{"compound": "Hf2ZrN", "space_group": "Cmmm", "system": "(100) surface, 7.2 Å film", "method": "r2SCAN+SOC", "theoretical energy band gap [eV]": 0.0}
{"compound": "CdSn5Te2S4", "space_group": "C2/m", "method": "r2SCAN", "theoretical energy band gap [eV]": 0.2}
{"compound": "ScAu5", "space_group": "P-62m", "system": "(10-10) surface, 4.3 Å film", "method": "HSE06", "theoretical energy band gap [eV]": 0.0}
{"compound": "Ti2MnSeS5", "space_group": "Cm", "method": "HSE06", "theoretical energy band gap [eV]": 0.2}